BiRbS2 [R-3m] was studied in the study of doping limits (r²SCAN+rVV10, against HSE06's band edges), where its n-type doping limit below the CBM equals -0.02 eV and its p-type doping limit above the VBM equals 0.60 eV.
Within the study of doping limits (r²SCAN, against HSE06's band edges), BaCu2S2 [Pnma] is found to have an n-type doping limit below the CBM of 1.59 eV and a p-type doping limit above the VBM of -0.56 eV.
Within the study of doping limits (r²SCAN, against HSE06's band edges), MgNaSb [P4/nmm] is found to have an n-type doping limit below the CBM of -0.11 eV and a p-type doping limit above the VBM of -0.23 eV.
Within the study of doping limits (r²SCAN+rVV10, against HSE06's band edges), ordered Hg0.75Zn0.25Te [I-42m] is found to have an n-type doping limit below the CBM of -0.31 eV and a p-type doping limit above the VBM of -0.44 eV.
Cu2CdSiTe2S2 [C2] was studied in the study of doping limits (r²SCAN, against HSE06's band edges), where its n-type doping limit below the CBM equals 1.00 eV, its p-type doping limit above the VBM equals -0.12 eV and its max(n-type doping limit below CBM, p-type doping limit above VBM) equals 1.00 eV.
Within the study of doping limits (r²SCAN, against HSE06's band edges), Ge3P4 [P-43m] is found to have an n-type doping limit below the CBM of -0.88 eV and a p-type doping limit above the VBM of 0.09 eV.
Within the study of doping limits (r²SCAN, against HSE06's band edges), wurtsalt N2ZnZr is found to have an n-type doping limit below the CBM of 1.01 eV, a p-type doping limit above the VBM of 1.18 eV and a max(n-type doping limit below CBM, p-type doping limit above VBM) of 1.18 eV.
Within the study of doping limits (r²SCAN+rVV10, against HSE06's band edges), BeHSbSr [P3m1] is found to have an n-type doping limit below the CBM of 0.25 eV and a p-type doping limit above the VBM of 0.43 eV.
BeMgSe2 [I-42d] was studied in the study of doping limits (r²SCAN+rVV10, against HSE06's band edges), where its n-type doping limit below the CBM equals 0.39 eV and its p-type doping limit above the VBM equals -0.12 eV.
AlO4RbSi [Pna2_1] was studied in the study of doping limits (r²SCAN, against HSE06's band edges), where its n-type doping limit below the CBM equals 0.00 eV and its p-type doping limit above the VBM equals 1.36 eV.
Within the study of doping limits (r²SCAN, against HSE06's band edges), Cu2GeHgS3Se [Cm] is found to have an n-type doping limit below the CBM of 0.14 eV and a p-type doping limit above the VBM of 0.18 eV.
Within the study of doping limits (r²SCAN+rVV10, against HSE06's band edges), Sb4Te3Se3 [Cm] is found to have an n-type doping limit below the CBM of 0.064 eV and a p-type doping limit above the VBM of -0.54 eV.
β-gallium oxyhydroxide was studied in the study of doping limits (r²SCAN, against HSE06's band edges), where its n-type doping limit below the CBM equals 1.32 eV.
HgCd2Te2Se [Cmc21] was studied in the study of doping limits (r²SCAN+rVV10, against HSE06's band edges), where its n-type doping limit below the CBM equals -0.32 eV, its p-type doping limit above the VBM equals -0.22 eV and its max(n-type doping limit below CBM, p-type doping limit above VBM) equals -0.22 eV.
LiCuIn2Te4 [I-4] was studied in the study of doping limits (r²SCAN, against HSE06's band edges), where its n-type doping limit below the CBM equals 0.39 eV, its p-type doping limit above the VBM equals 0.12 eV and its min(n-type doping limit below CBM, p-type doping limit above VBM) equals 0.12 eV.
Within the study of doping limits (r²SCAN+rVV10, against HSE06's band edges), As4Se8Si [F-43m] is found to have an n-type doping limit below the CBM of 0.36 eV and a p-type doping limit above the VBM of -0.07 eV.